Calculated properties

According to r²SCAN-D4/SMD//B3LYP-D4, aqueous silicon–hydrogen bond oxidation in the Si(SiH3)2F–H cluster model of Si with HO2⁻ as the oxidant (microsolvated by 3 additional H2O, c(etchant) = 1 mol/L, oxidation in multiple steps) (remark: this method missed its lab check; the change with temperature is unreliable) has a log10 of the Eyring rate per bond in s⁻¹ (80 °C, 1 mol/L of etchant) of 9.1.
At the r²SCAN-D4/SMD//B3LYP-D4 level, the aqueous cleavage of the Si-Si bond of SiF-Si under the dimer of a nine-atom cage cut from Si(100) and capped with H (a cluster model of silicon) by HF (extra explicit waters: 3, etchant: 1 M, mechanism: associative) (remark: this method missed its lab check; the change with temperature is unreliable) shows a log10 of the Eyring rate per bond in s⁻¹ (80 °C, 1 mol/L of etchant) of -0.7.
According to LC-ωPBE-D3(BJ)/SMD//B3LYP-D4, the aqueous cleavage of the Si-Ge bond of SiH2F-GeH3 (a cluster model of SiGe) by F⁻ (3 further explicit waters, etchant at 1 mol/L, associative path) (remark: this method missed its lab check; the change with temperature is unreliable; ωB97M-V's barriers for Ge and SiGe are far above those from measured etch rates) has a log10 of the Eyring rate per bond in s⁻¹ (80 °C, 1 mol/L of etchant) of 0.6.
At the LC-ωPBE-D3(BJ)/SMD//B3LYP-D4 level, the aqueous oxidation of the Si-Si bond of Si(SiH3)(NH2)(OH)-SiH3 (a cluster model of silicon with nitrogen) by H2O2 (3 further explicit waters, etchant at 1 mol/L, multistep oxidation) (remark: this method missed its lab check; the change with temperature is unreliable) shows a log10 of the Eyring rate per bond in s⁻¹ (80 °C, 1 mol/L of etchant) of 0.1.